Simulation summary

HSE06 + SOC run on TaSbF10 in P-1, holes (remark: The holes are so heavy that they may hop rather than move in bands, which the calculation assumes) finished: thermoelectric power (TEP) at 600 K with doping of 1e+18 per cubic centimetre = 867 μV/K, thermoelectric power (TEP) at 600 K with doping of 1e+19 per cubic centimetre = 668 μV/K, thermoelectric power (TEP) at 600 K with doping of 1e+20 per cubic centimetre = 470 μV/K, thermoelectric power (TEP) at 600 K with doping of 1e+21 per cubic centimetre = 275 μV/K
r2SCAN+rVV10 run on Cs3SbS4 in Pnma, at 300 K finished: cubic anharmonicity of the forces at classical thermal amplitudes as a percentage of the harmonic term = 23, Γ_4ph as a percentage of Γ_total for heat-carrying phonons = 24, percentage contribution of tunneling to thermal conductivity = 44
DFT (r2SCAN) run on Mg2CdZnS4 in I-42m finished: average on-site IFC (Mg) = 114 N/m, average on-site IFC (Cd) = 97 N/m, average on-site IFC (Zn) = 105 N/m, average on-site IFC (S) = 134 N/m
r2SCAN + SOC run on ZnBeS2 in Pmc2_1, electrons in the conduction band finished: maximum power factor per unit relaxation time (PF/τ) for Seebeck magnitudes ≥ 100 μV/K at room temperature = 10 ×10¹⁰ W/(m K² s), maximum power factor per unit relaxation time (PF/τ) for Seebeck magnitudes ≥ 100 μV/K at 600 K = 43 ×10¹⁰ W/(m K² s)
DFT (r2SCAN) run on BiMnS2Br in C2/m finished: max. phonon frequency = 312 1/cm, highest zone-center longitudinal optical phonon frequency = 310 1/cm, DOS-weighted average phonon frequency ω_av = 150 1/cm, Θ_D from the first moment of the phonon DOS = 288 K, largest gap in the phonon spectrum = 0 1/cm, zero-point vibrational energy (ZPVE) = 27.9 meV per atom
hybrid DFT (HSE06) run on TmAgSn in P6_3mc finished: relaxation-time-normalized electrical conductivity of the undoped crystal parallel to the a axis at room temperature = 120 ×10¹⁸ per Ω m s, relaxation-time-normalized electrical conductivity of the undoped crystal parallel to the a axis at 600 K = 120 ×10¹⁸ per Ω m s, relaxation-time-normalized electrical conductivity of the undoped crystal parallel to the a axis at 900 K = 120 ×10¹⁸ per Ω m s, relaxation-time-normalized electrical conductivity of the undoped crystal parallel to the c axis at room temperature = 47 ×10¹⁸ per Ω m s, relaxation-time-normalized electrical conductivity of the undoped crystal parallel to the c axis at 600 K = 47 ×10¹⁸ per Ω m s, relaxation-time-normalized electrical conductivity of the undoped crystal parallel to the c axis at 900 K = 49 ×10¹⁸ per Ω m s
r2SCAN + SOC run on CuAsS2 in Pnma, holes (remark: The undoped crystal's own electrons and holes change the coefficient by 10 μV/K or more up to 10¹⁹ per cm³ at 600 K and up to 10²⁰ at 900 K, and the second set's often at heavier doping and lower temperature too. Those values, of which some even have their sign reversed, hang on the gap, and on giving electrons and holes the same relaxation time. r2SCAN usually makes a gap too narrow. HSE06 gives these bands a gap of 1.15 eV) finished: maximum power factor per unit relaxation time (PF/τ) for Seebeck magnitudes ≥ 100 μV/K at room temperature = 6.8 ×10¹⁰ W/(m K² s)
r2SCAN and HSE06 run on Ca2ScRuO6 in P21/c finished: highest polar LO phonon frequency = 770 1/cm